| Compound | Space group | Method | Result |
|---|---|---|---|
| rock-salt stannous sulfide | Fm3̄m | DFT (LDA) | highest Γ-point phonon frequency of the simulation cell 121.0 cm^-1 |
| HfSeTe | P6̄m2 | DFT-PBEsol | electronic density of states near the Fermi level (within about 0.4 eV) 0.449 states/eV per atom |